## Mo2O5F2 (No. 8)
r2SCAN+rVV10 results
crystal density: 4.26 g/cc
energy relative to the most stable decomposition products: 58 meV per atom
cohesive energy per atom: 5.35 eV atom⁻¹